Simulation summary

Task: estimate the r2SCAN+rVV10 on rescaled rev-vdW-DF2 geometries result for F at a subsurface interstitial site of Al(111) (F coverage of 2.0 atoms/nm², most favorable site 2.15 to 4.3 Å beneath the surface) (remark: the same calculation in rev-vdW-DF2 missed its lab check on pure metals).
Answer: absorption energy E_abs of F referenced to HF(g) − 1/2 H2(g) (negative when exothermic) 0.34 eV